Simulation summary

[r2SCAN+rVV10] cation-codoped polar orthorhombic Hf0.5Zr0.5O2 containing Sc (3.12% of cation sites) and Ta (3.12% of cation sites), stress-free, one Hf15Zr15ScTaO64 SQS, most favourable unconstrained ferroelectric reversal path identified in a cell of 32 f.u. (remark: not checked against measurements): switching barrier E_b = 57.1 meV per formula unit
[LDA] Pca2₁ ZrO2 with 3.12% Ca on cation sites, compensated by vacancies on 1.56% of O sites, (111) film, +3% biaxial strain, Zr31CaO63 SQS cell, homogeneous polarization switching with polar and spacer layers interchanged (remark: not checked against measurements): switching barrier E_b = 16.8 meV per formula unit, ΔE between final and initial polarization states, E_final − E_initial, with dopants kept on their original sites = 11.2 meV per formula unit, P_s = ΔP/2 along the c axis = 42.2 μC cm⁻²
[HSE06 on r2SCAN+rVV10 geometries] oxygen-doped wurtzite Ga0.75Sc0.25N (6.25% of the anion sites) with 2.08% compensating cation vacancies, stress-free, one Ga35Sc12N45O3 SQS, most favourable unconstrained ferroelectric reversal path identified in a cell of 48 f.u. (remark: not checked against measurements): switching barrier E_b = 85.8 meV per formula unit
[LDA] Ce-doped polar orthorhombic HfO2 (Pca2₁) with Ce on 3.12% of cation sites, zero external stress, single Hf31CeO64 SQS cell, concerted ferroelectric switching by O migration across the cation layers via Pbcm (remark: not checked against measurements): switching barrier E_b = 164.9 meV per formula unit, ΔE between final and initial polarization states, E_final − E_initial, with dopants kept on their original sites = -0.1 meV per formula unit, P_s = ΔP/2 along the c axis = 68.1 μC cm⁻²